Relaxed structures from a DFT study of the reaction Ti(CH3)Cl3* → Ti(CH3)Cl2* + Cl* on Al-terminated γ-TiAl(110) precovered with 8.8 H per nm²

They can include metastable forms and reference structures, such as a clean host or a free molecule. Learned potentials proposed many of the starting structures, and made any amorphous part.

A slab (Al48H12Ti36), relaxed in rev-vdW-DF2 with the first 48 atoms held:
96
Lattice="12.1905 0 0 -4.0635 11.2331 0 0 0 25" pbc="T T F"
Al 0 1.404 6
Al 4.064 1.404 6
Al 8.127 1.404 6
Al 0 4.212 6
Al 4.064 4.212 6
Al 8.127 4.212 6
Al 0 7.021 6
Al 4.064 7.021 6
Al 8.127 7.021 6
Al 0 9.829 6
Al 4.064 9.829 6
Al 8.127 9.829 6
Ti 2.032 0 7.404
Ti 6.095 0 7.404
Ti 10.159 0 7.404
Ti 2.032 2.808 7.404
Ti 6.095 2.808 7.404
Ti 10.159 2.808 7.404
Ti -2.032 5.617 7.404
Ti 2.032 5.617 7.404
Ti 6.095 5.617 7.404
Ti -2.032 8.425 7.404
Ti 2.032 8.425 7.404
Ti 6.095 8.425 7.404
Al 0 1.404 8.808
Al 4.064 1.404 8.808
Al 8.127 1.404 8.808
Al 0 4.212 8.808
Al 4.064 4.212 8.808
Al 8.127 4.212 8.808
Al 0 7.021 8.808
Al 4.064 7.021 8.808
Al 8.127 7.021 8.808
Al 0 9.829 8.808
Al 4.064 9.829 8.808
Al 8.127 9.829 8.808
Ti 2.032 0 10.212
Ti 6.095 0 10.212
Ti 10.159 0 10.212
Ti 2.032 2.808 10.212
Ti 6.095 2.808 10.212
Ti 10.159 2.808 10.212
Ti -2.032 5.617 10.212
Ti 2.032 5.617 10.212
Ti 6.095 5.617 10.212
Ti -2.032 8.425 10.212
Ti 2.032 8.425 10.212
Ti 6.095 8.425 10.212
Al -0.003 1.378 11.626
Al 4.087 1.433 11.612
Al 8.11 1.405 11.607
Al -0.025 4.189 11.602
Al 4.055 4.234 11.638
Al 8.157 4.21 11.6
Al -0.03 7.022 11.6
Al 4.072 7 11.638
Al 8.152 7.044 11.601
Al 0.017 9.829 11.607
Al 4.04 9.799 11.612
Al 8.13 9.855 11.626
Ti 6.095 0 13.026
Ti 6.128 2.886 13.037
Ti 1.997 8.348 13.037
Ti 2.159 0.028 13.072
Ti 1.979 2.815 13.073
Ti 10.18 2.778 13.066
Ti -2.033 5.618 13.08
Ti 1.866 5.575 13.073
Ti 6.262 5.659 13.075
Ti 6.15 8.417 13.076
Ti -2.052 8.455 13.064
Ti 5.969 11.205 13.071
Al -0.011 1.326 14.286
H 9.851 1.386 14.347
Al 8.17 4.191 14.349
Al 4.084 4.281 14.297
Al -0.039 7.041 14.348
Al 4.043 6.953 14.298
Al 8.138 9.908 14.286
H 2.373 1.439 14.362
Al 7.984 1.413 14.37
Al 4.226 1.481 14.362
H 1.78 4.19 14.385
H 10.233 4.196 14.358
H 6.267 4.262 14.354
H -2.099 7.04 14.36
H 1.873 6.973 14.352
H 6.356 7.042 14.387
H -1.725 9.845 14.35
Al 0.143 9.82 14.369
Al 3.9 9.752 14.363
H 5.753 9.795 14.362
Al -0.054 4.159 14.739
Al 8.185 7.075 14.741
H -0.089 4.178 16.343
H 8.226 7.055 16.343
